DFT results

Pd4Au5 in #71 | EAM (force field) | lowest zone-center optical phonon frequency (negative if imaginary) 50.97 cm⁻¹
Sc8PdCu2 in C2/m | DFT (PBEsol) | lowest zone-center optical phonon frequency (negative if imaginary) 58.18 cm⁻¹
Sc3Rh4Zn in #166 | PET-OMat-S (machine-learned potential) | lowest zone-center optical phonon frequency (negative if imaginary) 103.5 cm⁻¹
SrGaAlS4 in #125 | PET-OMat-S (machine-learned potential) | lowest zone-center optical phonon frequency (negative if imaginary) 55.22 cm⁻¹
Ca3PdGa3Ge2 in #189 | DFT (PBEsol) | lowest zone-center optical phonon frequency (negative if imaginary) 89.91 cm⁻¹
Mg2LaPd2 in #139 | PET-OMat-S (machine-learned potential) | lowest zone-center optical phonon frequency (negative if imaginary) 72.54 cm⁻¹
Cs2TlAs in Amm2 | MACE-MPA-0 (machine-learned potential) | lowest zone-center optical phonon frequency (negative if imaginary) 35.91 cm⁻¹
La6RhSn2 in #189 | DFT (PBEsol) | lowest zone-center optical phonon frequency (negative if imaginary) 33.78 cm⁻¹